Calculated properties

We ran HSE06 on r²SCAN geometries on an O atom (bonded to 2 In and 1 Zn; 1.74 Å from the defect) at interstitial H (charge +1; as a hydroxyl; nearest metals Zn at 2.5 Å, In at 2.6 Å, Zn at 2.6 Å, In at 2.8 Å and In at 3.0 Å) in low-density a-InGaZnO<sub>4</sub> (ρ = 4.75 g/cm³) (remark: such values missed their lab check; a learned potential made the glass) and found that its quadrupole coupling C_Q of ¹⁷O is -2.03 MHz.